Fe_{Ir} (site 2 of 2) in CrIr6V in P-6m2, no. 187 (1/18 substitution) was studied in r²SCAN, where its a-axis lattice constant equals 5.388 Å, its c equals 4.284 Å, its average distance from the dopant site to its 12 nearest neighbors equals 2.642 Å and its volume change per atom equals -1.140 %.
Within r²SCAN, C_{i} (q = 0) in GaRh5Y6 in C2/m, no. 12 (24-atom supercell, elemental reference states) is found to have a formation energy E_f of 0.7 eV.
Within HSE, Te_{Cl} in CN5H4Cl in Cc, no. 9 (1/4 substitution) (remark: doubtful: it relaxed to a cell whose proportions differ from the given one's by over 8%) is found to have a ΔE_sub of 3.3 eV.
Within GGA-PBEsol, a (101)-oriented Cu3Zr4 surface in I4/mmm, no. 139 (12.7-Å-thick slab) is found to have a DOS near EF (about ±0.2 eV) of 0.828 states/eV per atom.
Within r²SCAN, Au2CaIn2 in P-1, no. 2 is found to have a DOS near EF (about ±0.4 eV) of 0.294 states/eV per atom.
Within SevenNet-0 (machine-learned potential), CuRh5 in P4/mmm, no. 123 is found to have a volume of 14 A^3/atom.
A freestanding sheet of Br6CuPd in C2/m, no. 12 (1 ML) was studied in PET-OMat-S (machine-learned potential) (remark: doubtful: it includes the strain energy of another functional's geometry), where its E_f equals -0.4 eV/atom.
Within r²SCAN, Bi substituting for Ca in CaSnO3 in Pnma (1 in 8) is found to have an a-axis lattice constant of 5.739 Å, a b of 7.957 Å, a c of 5.547 Å, an average distance from the dopant site to its 8 nearest neighbors of 2.539 Å and a volume change per atom of 2.381 %.
Within PET-OMat-S (machine-learned potential), Sr_{Ba} (q = 0) in Ba2SrZn in P4/mmm, no. 123 (32-atom supercell, elemental reference states) is found to have a formation energy E_f of 0.0 eV.
The (100) surface of Ag3In in I4/mmm (4.2 Å film) was studied in HSE, where its work function equals 4.2 eV.
ordered Mg0.5Zn0.5La in Fm-3m, no. 225 was studied in HSE (remark: doubtful: it includes the strain energy of another functional's geometry), where its E_f equals -0.2 eV/atom.
Zn_{Ge} in hexagonal GeMn3 (1/6 substitution) was studied in PBEsol+DMFT, where its largest long-lived d-shell local moment in the paramagnetic state equals 3.199 Bohr magnetons and its largest instantaneous d-shell moment m_inst equals 3.443 Bohr magnetons.